First-principles data

| Crystal | Space group | Case | Theory | Remark | Result | experiment |
|---|---|---|---|---|---|---|
| Ti$_2$CoPd$_5$ | No. 47 | - | r²SCAN | - | largest atomic moment 1.53 μB; magnetisation 0.07 T; size of the spin polarisation at Fermi level 82 %; lead of parallel spins over the best other order 11 meV per magnetic atom | - |
| Zn(OH)F | Pnma | - | r2SCAN+rVV10 | - | hole self-trapping energy 0.51 eV; depth of the self-trapped hole's level 1.65 eV | - |
| Sc2HfC2Bi2 | R-3m | - | r2SCAN+rVV10 | - | barrier to sliding 0.78 meV/Å²; barrier to sliding, at the harder gap if there are two 0.78 meV/Å² | - |
| ZrCoNiGaAl4 | I4mm | (001) surface, slab: large | r²SCAN | - | adsorption energy of H by r2SCAN -0.58 eV; adsorption energy of N by r2SCAN -1.92 eV; adsorption energy of H less that of N by r2SCAN 1.34 eV | - |
| SrO | R-3m | - | r²SCAN | - | shear modulus 50 GPa; Young's modulus 127 GPa | SrO (Fm-3m): shear modulus = 58.1 GPa (298 K), Young's modulus = 146.9 GPa (240 K, Hill average of single-crystal elastic constants) |
| MnTiN$_2$ | No. 166 | - | r²SCAN | - | largest atomic moment 3.46 μB; magnetisation 0.00 T; size of the spin polarisation at Fermi level 0.00 %; lead of parallel spins over the best other order -60 meV per magnetic atom | - |
| Nb$_4$O$_3$N | No. 223 | - | r²SCAN | - | volume 13 Å³/atom | - |
| Mo2SbAs3Te4 | P3m1 | - | r2SCAN+rVV10 | - | computed band gap 0.5 eV | - |
| γ-InSe | R3m | - | r²SCAN | - | volume 31 Å³/atom | - |
| CsSc$_3$Zr$_4$N$_8$ | No. 156 | - | r2SCAN+rVV10 | - | energy above competing phases 26 meV/atom; states at Fermi level 0.08 per eV per atom | - |
| Sc$_7$Ge$_4$ | No. 12 | - | r²SCAN | - | shear modulus 54 GPa; Young's modulus 135 GPa | - |
| Li$_2$IrAl$_2$ | No. 166 | - | r²SCAN | - | net moment 0.0 μB/atom | - |
| Zn2SiO4 | R-3 | - | HSE06 | - | computed band gap 4.8 eV | band gap = 5.4 eV (willemite) |
| Sr$_2$MgCdAs$_2$Te | No. 160 | - | r2SCAN+rVV10 | - | bulk modulus 48 GPa | - |
| K$_3$B$_9$C$_{19}$N$_4$ | No. 160 | - | r²SCAN | - | volume 12 Å³/atom | - |
| Cu$_2$HgGeSeS$_3$ | No. 8 | - | r²SCAN | - | net moment 0.0 μB/atom | - |
| LaSc$_3$Se$_6$ | No. 11 | (10-2) slab | r²SCAN | - | surface energy 0.6 J/m2 | - |
| SnIrI5 | P21 | - | r²SCAN | - | density 5.27 g/cm³; energy above competing phases -1 meV/atom; cohesive energy 2.74 eV/atom | - |
| Ag$_2$MoO$_4$ | No. 227 | - | a learned potential, on slabs that it relaxed and DFT didn't | - | mean surface energy of the equilibrium shape, from slabs that a learned potential relaxed and DFT didn't 0.50 J/m²; share of the equilibrium shape on its main form of face, from slabs that a learned potential relaxed and DFT didn't 50 %; flatness of the equilibrium shape, from slabs that a learned potential relaxed and DFT didn't 1; elongation of the equilibrium shape, from slabs that a learned potential relaxed and DFT didn't 1; sphericity of the equilibrium shape, from slabs that a learned potential relaxed and DFT didn't 0.92 | - |
| Tl$_2$Mg$_{11}$Cd$_4$Te$_{16}$ | No. 8 | - | r²SCAN | - | net moment 0.0 μB/atom | - |
| Rb$_2$Na | No. 194 | (20-23) slab | r2SCAN+rVV10 | perhaps lowered by a distortion | surface energy 0.1 J/m2 | - |
| Bi$_2$WO$_6$ | No. 13 | - | HSE06 | - | computed band gap 3.6 eV | - |
| MnPtGe | No. 189 | - | r²SCAN | - | energy of formation -0.5 eV/atom | - |
| Ca$_4$Ag$_7$Co$_{15}$Mn$_6$O$_{42}$ | No. 143 | - | r2SCAN+U+rVV10 | the magnetic order is undecided | net moment 0.2 μB/atom | - |
| Zr$_3$Mo$_2$Si$_3$C | No. 193 | - | r²SCAN | - | energy of formation -0.8 eV/atom | - |
| CaMgCu$_2$P$_2$ | No. 164 | (10-12) slab | r2SCAN+rVV10 | - | work function 3.6 eV | - |
| BaHfAs$_2$ | No. 166 | - | r²SCAN | - | bulk modulus 70 GPa | - |
| BaLa2Fe2O7 | I4/mmm | - | r2SCAN+U | - | energy of formation -2.9 eV/atom | - |
| In$_3$Zr$_8$N$_9$ | No. 166 | - | r²SCAN | - | energy of formation -1.6 eV/atom | - |
| rhombohedral V$_2$O$_3$ | - | - | r2SCAN+rVV10 | - | density 5.07 g/cm³; energy above competing phases -44 meV/atom; cohesive energy 6.39 eV/atom | density = 4.84 g/cm³ (specific gravity), cohesive energy = 6.21 eV per atom (heats of formation) |
| Hg$_{10}$TcSiSe$_4$S$_8$ | No. 1 | (010) slab | r2SCAN+rVV10 | perhaps lowered by a distortion | surface energy 0.4 J/m2 | - |
| BiSbSe$_2$S | No. 62 | - | HSE06+D3 | - | net moment 0.0 μB/atom | - |